DFT results

At the r2SCAN level, CaMoON2 [P1, no. 1] shows an energy separation ΔE to the next valence band of 0.10 eV.
According to r2SCAN+rVV10, SrAcAlS4 [P2_1/m, no. 11] has an energy separation ΔE to the next valence band of 0.26 eV.